{"compound": "AlB3N4", "space_group": "Pmm2", "system": "at 1.5 GPa", "method": "PBE+D3(BJ)", "longest B bond length in the first coordination shell [Å]": 1.583, "relative change in volume ΔV/V_0 [%]": -3.939}